the aqueous cleavage of the Si-N bond of Si(NH2)2-NH in the ring Si(NH2)2NH(SiH2NH)2 (a cluster model of silicon nitride) by HF, 3 further explicit waters, etchant at 1 mol/L, associative path by ωB97M-V/SMD//B3LYP-D4 (remark: this method missed its lab check; probably overstates the barrier, as another protonated group would leave first; ωB97M-V's Si-N barriers are far below those from measured etch rates) → gas-phase electronic component of the free-energy barrier at 25 °C 28.5 kJ mol⁻¹, solvation contribution to the Gibbs free energy of activation (implicit solvent, 25 °C) 38.0 kJ mol⁻¹, ΔZPE‡ at 25 °C -18.4 kJ mol⁻¹, thermal enthalpy component of the free energy barrier at 25 °C 1.3 kJ mol⁻¹, entropic contribution (−TΔS‡) to the Gibbs free energy of activation at 25 °C -3.5 kJ mol⁻¹